DFT results

compound; space group; case; functional; electronic DOS in a window of about ±0.2 eV centered on the Fermi energy [states/eV per atom]
Mg₃La (0001) surface; P6₃/mmc; film 5.2 angstroms in thickness; PBEsol; 1.116
In₅P₂Sb₃ (0 1 0) surface; Immm; film 11.5 angstroms in thickness; HISS; 0.263